DFT results

According to r2SCAN, an Sb atom inserted into amorphous Si$_{3}$N$_{4}$ (q = -1, average of the lowest-energy sites of the cells) (remark: this method missed its lab check; a learned potential made the glass; the guest binds to a flaw of the glass in some cells) has a distance from Sb to its nearest atom of 2.20 Å.
According to r2SCAN, one Sb atom dissolved in the fluorosilicate dielectric (SiOF) with 7% F (q = 0, average of the lowest-energy sites of the cells) (remark: this method missed its lab check; the glass is a bond-switching model) has a distance from Sb to its nearest atom of 3.21 Å.
At the PBEsol level, substitutional Sb (Ir site) at the 1/2⟨110⟩ dislocation of 60° character in Ir (iridium) (Fm$\bar{3}$m, cubic) (dislocation with b = 1/2⟨110⟩ lying along ⟨110⟩ in the (111) slip plane, defect–image distance 8.1 Å along the line) shows a distance from Sb to its nearest atom (at the core) of 2.65 Å, a Löwdin charge of Sb (at the core) of 0.11 e, a distance of its best site from the core's centre of 4.3 Å and an excess Voronoi volume of its best site in the clean core of 8.2 %.